Calculated properties

At the r2SCAN+rVV10 level, Cd6 Hf1 O8 (space group Fm-3m) shows an atomic volume of 14 A^3/atom.
According to LDA, zirconium monoboride (space group Cmcm) has an atomic volume of 13 A^3/atom.